Calculations on the (110) surface of rock-salt YSb (Fm-3m) (13.0 Å film) with r2SCAN meta-GGA yield a WF of 4.00 eV. With DFT (PBEsol), we obtain for the (100) surface of NbAs2 (C2/m) (12.2 Å film) a WF of 4.69 eV.